Simulation summary

Formula; Space group; Case; Method; Result
monoclinic CuAu2TeS3I; Cm, monoclinic; same cell size and shape as CuAg2TeS3I; DFT-PBE; "mean NN distance 2.382 Å; mean Au-site bond distance (CN = 6) 2.904 Å"
Li2InFeO4; I-4m2; +2.4% shear strain between [100] and [001]; DFT (LDA); "mean NN distance 1.998 Å; minimum first-shell coordination distance d_min of Li 2.043 Å; maximum distance from Li to its first-shell neighbors 2.246 Å"
trigonal Cd2NF; P-3m1, trigonal; same cell size and shape as Ca2NF; DFT-r2SCAN; "mean NN distance 2.434 Å; mean Cd-site bond distance (CN = 6) 2.516 Å"
WMoSe3Te; -; ultrathin sheet, εxx = +1.5%, other strain components zero, x ∥ shortest lattice vector; DFT-PBEsol; "mean NN distance 2.549 Å; vertical height h between the lowest and highest atoms 3.526 Å; minimum first-shell coordination distance d_min of Mo 2.515 Å; maximum distance from Mo to its first-shell neighbors 2.696 Å"
cubic Cs3Sb; -; +2.4% [110] uniaxial strain, lateral dimensions fixed; DFT-PBEsol; "mean NN distance 3.914 Å; minimum first-shell coordination distance d_min of Sb 3.912 Å; maximum distance from Sb to its first-shell neighbors 3.983 Å"
trigonal Pb3Ge5; P3m1, trigonal; same cell size and shape as Sn3Ge5; DFT-PBEsol; "mean NN distance 2.525 Å; mean Pb-site bond distance (CN = 4) 2.677 Å"
VO2(B); C2/m, monoclinic; same cell size and shape as TiO2; DFT-PBEsol; "mean NN distance 1.830 Å; first-shell ⟨d⟩ at the V site 1.937 Å"
MgSnSi2O7; C2; +1.12% shear strain between [001] and [010]; DFT-PBE; "mean NN distance 1.716 Å; minimum first-shell coordination distance d_min of O 1.620 Å; maximum distance from O to its first-shell neighbors 1.657 Å"
orthorhombic YGaSb2; C2221, orthorhombic; same cell size and shape as LaGaSb2; DFT-PBEsol; "mean NN distance 2.922 Å; mean Y-site bond distance (CN = 10) 3.311 Å"
monoclinic TaAlAs; C2, monoclinic; same cell size and shape as TaGaAs; DFT-PBEsol; "mean NN distance 2.609 Å; mean Al-site bond distance (CN = 10) 2.780 Å"
orthorhombic SrPbPI; Pmm2, orthorhombic; same cell size and shape as BaPbPI; DFT-PBE; "mean NN distance 2.938 Å; mean Sr-site bond distance (CN = 4) 3.119 Å"
monoclinic Hf3SiO8; C2/m, monoclinic; +2% biaxial strain parallel to (010), zero out-of-plane strain; DFT-PBE; "mean NN distance 1.950 Å; minimum first-shell coordination distance d_min of O 1.840 Å; maximum distance from O to its first-shell neighbors 2.114 Å"
monoclinic ordered Hf0.25Ti0.75O2; C2/m, monoclinic; +4.5% biaxial strain parallel to (100), zero out-of-plane strain; DFT-PBEsol; "mean NN distance 2.016 Å; minimum first-shell coordination distance d_min of Ti 1.992 Å; maximum distance from Ti to its first-shell neighbors 2.085 Å"
LiPb2O6I; Fm-3m; +3% biaxial strain in the (111) plane, other dimensions held; DFT-PBE; "mean NN distance 2.106 Å; minimum first-shell coordination distance d_min of O 1.914 Å; maximum distance from O to its first-shell neighbors 2.209 Å"
TiVSnS6; -; ultrathin sheet, -1% in-plane biaxial strain; DFT-PBEsol; "mean NN distance 2.379 Å; vertical height h between the lowest and highest atoms 2.976 Å; minimum first-shell coordination distance d_min of Ti 2.388 Å; maximum distance from Ti to its first-shell neighbors 2.425 Å"
L12 TiCo3; -; -3% biaxial strain parallel to (110), zero out-of-plane strain; DFT-PBEsol; "mean NN distance 2.430 Å; minimum first-shell coordination distance d_min of Ti 2.430 Å; maximum distance from Ti to its first-shell neighbors 2.505 Å"
InGa3Se4; P3m1; -1.5% biaxial strain in the (0001) plane, other dimensions held; PBE+D3(BJ); "mean NN distance 2.500 Å; minimum first-shell coordination distance d_min of Ga 2.440 Å; maximum distance from Ga to its first-shell neighbors 2.611 Å"
WPCl; -; ultrathin sheet, +2% in-plane biaxial strain; DFT-PBEsol; "mean NN distance 2.460 Å; vertical height h between the lowest and highest atoms 3.293 Å; minimum first-shell coordination distance d_min of Cl 2.476 Å; maximum distance from Cl to its first-shell neighbors 2.476 Å"
zinc blende AlAs; -; +2% biaxial strain parallel to (111), zero out-of-plane strain; DFT-PBE; "mean NN distance 2.498 Å; minimum first-shell coordination distance d_min of Al 2.498 Å; maximum distance from Al to its first-shell neighbors 2.519 Å"
γ-Nb4N3; -; +2.4% [110]/[001] shear strain; DFT-PBE; "mean NN distance 2.178 Å; minimum first-shell coordination distance d_min of Nb 2.163 Å; maximum distance from Nb to its first-shell neighbors 2.201 Å"
rhombohedral HfCrCN; R3m, rhombohedral; same cell size and shape as HfWCN; DFT-PBE; "mean NN distance 2.173 Å; mean Cr-site bond distance (CN = 6) 2.207 Å"
hexagonal WSTe; P-6m2, hexagonal; -; PBE+D3(BJ); "mean NN distance 2.569 Å; a-axis length 3.308 Å; c-axis length 12.94 Å; mean W-site bond distance (CN = 6) 2.569 Å"
3C-SiC; F-43m, cubic; +3% biaxial strain parallel to (111), zero out-of-plane strain; DFT-PBEsol; "mean NN distance 1.899 Å; minimum first-shell coordination distance d_min of C 1.899 Å; maximum distance from C to its first-shell neighbors 1.933 Å"
monoclinic ordered Ge0.25Si0.75O2; P2/m, monoclinic; -3.6% [100] uniaxial strain, lateral dimensions fixed; DFT-PBE; "mean NN distance 1.797 Å; minimum first-shell coordination distance d_min of Ge 1.853 Å; maximum distance from Ge to its first-shell neighbors 1.913 Å"